Simulation summary

Within r2SCAN, CrSeBr in I4_1md, #109 is found to have a ΔE_f of -1.0 eV per atom. Within r2SCANh, LiCuZnS2 in P3m1, #156 is found to have a ΔE_f of -0.9 eV per atom.